When the reaction In(acac)2* + F* → In vacancy + InF(acac)2(g) at a top In atom (originally bonded to 6 F) on InF$_{3}$ surface with (01$\bar{1}$2) orientation (surface area of 1.17 nm² per cell) is calculated with RPBE//r²SCAN+rVV10 (remark: not checked against measurements; a state may be metastable; crowded by its periodic images), the energy required for desorption of the etch product is 1.05 eV.
We ran RPBE//r²SCAN+rVV10 on the reaction Ga(acac)2* + F* → Ga vacancy + GaF(acac)2(g) at a top Ga atom (originally bonded to 3 F and 2 O) on F-terminated β-Ga$_{2}$O$_{3}$(010) (11.6 F/nm²) (surface area of 1.37 nm² per cell) (remark: not checked against measurements; a state may be metastable; the surface is metastable, as it has a lower form) and found that its energy required for desorption of the etch product is 0.75 eV.
When the reaction Ti(OCH3)4* + 4 H* (on O) → Ti vacancy holding 4 H + Ti(OCH3)4(g) at a top Ti atom (originally bonded to 5 O) on bare rutile-phase TiO$_{2}$(110) slab (surface area of 1.15 nm² per cell) is calculated with r²SCAN+rVV10 (remark: not checked against measurements; a state may be metastable; sensitive to the slab's thickness), the energy required for desorption of the etch product is 3.30 eV.
When the reaction Sc(NH3)2* + 3 F* → Sc vacancy + ScF3(NH3)2(g) at a top Sc atom (originally bonded to 5 F) on 5-fold site on the ScF$_{3}$(100) surface (surface area of 1.62 nm² per cell) is calculated with ωB97M-V//r²SCAN+rVV10 (remark: not checked against measurements; a state may be metastable; the vacancy's form may be peculiar to r2SCAN+rVV10), the energy required for desorption of the etch product is 5.30 eV.
When the reaction Ga(CH3)* + 2 F* → GaF2(CH3)(g) at the added Ga atom (originally bonded to 6 F) on GaF3(01-12) with one added GaF3 unit (2.01 nm² cell) is calculated with HSE06-D3(BJ)//r²SCAN+rVV10 (remark: not checked against measurements), the energy required for desorption of the etch product is 2.54 eV.
When the reaction Al(OCH3)2* + F* → Al vacancy + AlF(OCH3)2(g) at a top Al atom (originally bonded to 4 F and 2 O) on amorphous AlOF model (1.39 nm² cell of a rebuilt version of the surface) is calculated with RPBE//r²SCAN+rVV10 (remark: not checked against measurements; one site of one small amorphous model), the energy required for desorption of the etch product is 3.62 eV.
We ran rev-vdW-DF2//r²SCAN+rVV10 on the reaction Co(OCH3)* + Cl* → Co vacancy + CoCl(OCH3)(g) at a top Co atom (originally bonded to 5 Cl) on CoCl$_{2}$ surface with (10$\bar{1}$4) orientation (surface area of 1.49 nm² per cell) (remark: not checked against measurements) and found that its energy required for desorption of the etch product is 2.18 eV.
We ran r²SCAN+rVV10 on the reaction Cu(CO)2* + I* → Cu vacancy + CuI(CO)2(g) at a top Cu atom (originally bonded to 3 I) on CuI surface with (110) orientation (surface area of 1.52 nm² per cell) (remark: not checked against measurements; a state may be metastable; includes a rearrangement of the surface; the vacancy's form may be peculiar to r2SCAN+rVV10) and found that its energy required for desorption of the etch product is 2.33 eV.
We ran r²SCAN+rVV10 on the reaction Al(OH)2* + F* → Al vacancy + AlF(OH)2(g) at a top Al atom (originally bonded to 3 O and 3 F) on fluorine-passivated α-Al$_{2}$O$_{3}$(0001) with 15.3 fluorine atoms per nm² (surface area of 1.37 nm² per cell) (remark: not checked against measurements) and found that its energy required for desorption of the etch product is 5.18 eV.
When the reaction ZrBr2* + 2 F* → Zr vacancy + ZrF2Br2(g) at a top Zr atom (originally bonded to 6 F) on β-ZrF4(100) (1.54 nm² cell) is calculated with RPBE//r²SCAN+rVV10 (remark: not checked against measurements; a state may be metastable), the energy required for desorption of the etch product is -0.02 eV.
When the reaction YH* + 2 F* → Y vacancy + YHF2(g) at a top Y atom (originally bonded to 8 F) on YF$_{3}$ surface with (010) orientation (surface area of 1.66 nm² per cell) is calculated with ωB97M-V//r²SCAN+rVV10 (remark: not checked against measurements), the energy required for desorption of the etch product is 6.55 eV.
We ran rev-vdW-DF2//r²SCAN+rVV10 on the reaction Al(acac)* + 2 F* → AlF2(acac)(g) at the added Al atom (originally bonded to 5 F) on (01$\bar{1}$2) face of α-AlF$_{3}$ after addition of one AlF$_{3}$ formula unit (surface area of 1.92 nm² per cell) (remark: not checked against measurements; a state may be metastable) and found that its energy required for desorption of the etch product is 2.44 eV.
We ran HSE06-D3(BJ)//r²SCAN+rVV10 on the reaction Hf(NH3)* + 4 F* → Hf vacancy + HfF4(NH3)(g) at a top Hf atom (originally bonded to already come out onto the surface, 6.3 Å from its site, and has 6 F) on fluorinated monoclinic HfO2(-111), with 18.3 F per nm² (in a rebuilt form of the surface, 1.31 nm² cell) (remark: not checked against measurements; the surface has many rebuilt forms, and lower ones may exist; the surface is metastable, as it has a lower form) and found that its energy required for desorption of the etch product is 3.00 eV.
When the reaction Ni* + 2 Cl* → NiCl2(g) at the added Ni atom (originally bonded to 4 Cl) on NiCl$_{2}$(10$\bar{1}$4) with a single extra NiCl$_{2}$ formula unit (surface area of 1.44 nm² per cell) is calculated with rev-vdW-DF2//r²SCAN+rVV10 (remark: not checked against measurements; its electronic state is in doubt), the energy required for desorption of the etch product is 1.05 eV.
We ran ωB97M-V//r²SCAN+rVV10 on the reaction Zn(py)2* + 2 F* → Zn vacancy + ZnF2(py)2(g) (py = pyridine) at a top Zn atom (originally bonded to 4 F and 1 O) on fluorinated wz-ZnO(10$\bar{1}$0), 11.9 F nm⁻² (surface area of 1.34 nm² per cell) (remark: not checked against measurements; the surface is metastable, as it has a lower form) and found that its energy required for desorption of the etch product is 3.47 eV.
When the reaction Ir(hfac)2* → Ir(hfac)2(g) at the added Ir atom (originally bonded to 3 Ir) on Ir(111) surface with an adatom (surface area of 1.59 nm² per cell) is calculated with rev-vdW-DF2//r²SCAN+rVV10 (remark: not checked against measurements), the energy required for desorption of the etch product is 3.74 eV.
We ran ωB97M-V//r²SCAN+rVV10 on the reaction In(CH3)* + 2 F* → In vacancy + InF2(CH3)(g) at a top In atom (originally bonded to 3 O and 3 F) on fluorine-terminated bixbyite-type In$_{2}$O$_{3}$(111) with a F surface density of 3.4 nm⁻² (surface area of 1.78 nm² per cell) (remark: not checked against measurements; a state may be metastable) and found that its energy required for desorption of the etch product is 5.04 eV.
We ran ωB97M-V//r²SCAN+rVV10 on the reaction ZnBr2* → Zn vacancy + ZnBr2(g) at a top Zn atom (originally bonded to 5 F) on ZnF$_{2}$ surface with (110) orientation (surface area of 1.65 nm² per cell) (remark: not checked against measurements) and found that its energy required for desorption of the etch product is 2.93 eV.
We ran r²SCAN+rVV10 on the reaction HfBr3* + F* → Hf vacancy + HfFBr3(g) at a top Hf atom (originally bonded to 6 F) on amorphous HfF$_{4}$ model (surface area of 1.39 nm² per cell) (remark: not checked against measurements; a state may be metastable; one site of one small amorphous model) and found that its energy required for desorption of the etch product is 2.65 eV.
We ran RPBE//r²SCAN+rVV10 on the reaction Hf(hfac)2* + 2 F* → Hf vacancy + HfF2(hfac)2(g) at a top Hf atom (originally bonded to already come out onto the surface, 6.3 Å from its site, and has 6 F) on fluorinated monoclinic HfO$_{2}$($\bar{1}$11) surface at a F coverage of 18.3 nm⁻² (1.31 nm² cell of a rebuilt version of the surface) (remark: not checked against measurements; crowded by its periodic images; the surface has many rebuilt forms, and lower ones may exist; the surface is metastable, as it has a lower form) and found that its energy required for desorption of the etch product is 0.09 eV.
When the reaction Zr(C2H5)2* + 2 F* → Zr vacancy + ZrF2(C2H5)2(g) at a top Zr atom (originally bonded to 6 F) on β-phase ZrF$_{4}$($\bar{1}$11) (surface area of 1.80 nm² per cell) is calculated with ωB97M-V//r²SCAN+rVV10 (remark: not checked against measurements), the energy required for desorption of the etch product is 2.30 eV.
We ran RPBE//r²SCAN+rVV10 on the reaction Rh(HCOO)* → Rh(HCOO)(g) at the added Rh atom (originally bonded to 3 Rh) on Rh(111) surface with an adatom (surface area of 1.55 nm² per cell) (remark: not checked against measurements; its electronic state is in doubt; r2SCAN+rVV10's magnetism here may be an artefact) and found that its energy required for desorption of the etch product is 3.31 eV.
When the reaction Sr(Me2amd)2* → Sr vacancy + Sr(Me2amd)2(g) (Me2amd = N,N'-dimethylacetamidinate) at a top Sr atom (originally bonded to 7 F) on SrF$_{2}$ surface with (111) orientation (surface area of 1.29 nm² per cell) is calculated with RPBE//r²SCAN+rVV10 (remark: not checked against measurements), the energy required for desorption of the etch product is 2.02 eV.
We ran RPBE//r²SCAN+rVV10 on the reaction LaBr2* + F* → La vacancy + LaFBr2(g) at a top La atom (originally bonded to 9 F) on LaF$_{3}$ surface with (0001) orientation (surface area of 1.33 nm² per cell) (remark: not checked against measurements) and found that its energy required for desorption of the etch product is 2.99 eV.
When the reaction Mg(tfac)2* + 2 H* (on O) → Mg vacancy holding 2 H + Mg(tfac)2(g) (tfac = trifluoroacetylacetonate) at a top Mg atom (originally bonded to 5 O) on clean MgO(100) (surface area of 1.41 nm² per cell) is calculated with rev-vdW-DF2//r²SCAN+rVV10 (remark: not checked against measurements; a state may be metastable; crowded by its periodic images), the energy required for desorption of the etch product is 2.33 eV.
When the reaction LiH* → Li vacancy + LiH(g) at a top Li atom (originally bonded to 5 F) on LiF surface with (100) orientation (surface area of 1.18 nm² per cell) is calculated with RPBE//r²SCAN+rVV10 (remark: not checked against measurements), the energy required for desorption of the etch product is 2.95 eV.
When the reaction Hf(hfac)3* + F* → Hf vacancy + HfF(hfac)3(g) at a top Hf atom (originally bonded to 6 F) on amorphous HfOF2 (1.39 nm² cell) is calculated with RPBE//r²SCAN+rVV10 (remark: not checked against measurements; a state may be metastable; crowded by its periodic images; one site of one small amorphous model), the energy required for desorption of the etch product is -2.70 eV.
When the reaction Ru(hfac)* → Ru(hfac)(g) at the added Ru atom (originally bonded to 3 Ru) on Ru(0001) surface with an adatom (surface area of 1.57 nm² per cell) is calculated with r²SCAN+rVV10 (remark: not checked against measurements; another spin state is close in energy; its electronic state is in doubt), the energy required for desorption of the etch product is 5.30 eV.
When the reaction Ca* + 2 F* → Ca vacancy + CaF2(g) at a top Ca atom (originally bonded to 7 F) on CaF$_{2}$ surface with (111) orientation (surface area of 1.52 nm² per cell) is calculated with HSE06-D3(BJ)//r²SCAN+rVV10 (remark: not checked against measurements), the energy required for desorption of the etch product is 6.46 eV.